Computed values

crystal  case  theory  remark  EB(Hf 4f7/2) − EB(substrate Hf 4f7/2) [eV]  initial-state contribution to the Hf 4f7/2 core-level shift relative to the substrate peak [eV]  Hf 4f7/2 final-state shift vs. the substrate line [eV]
pristine monoclinic HfO2(-111)  surface Hf atom (bonded to 6 O, and to N of the adsorbate; 1.3 Å below the adsorbate-free surface's top heavy atom; one of 2 alike) beside reacted benzotriazole (split into C6H4N3 (on Hf) and H (on O)), at a coverage of 0.76/nm²  r2SCAN ΔSCF on r2SCAN+rVV10 geometries  its lab check passed, but had no case like this; other products may be lower; less sure for a transition metal in a compound  -0.07  -0.08  0.01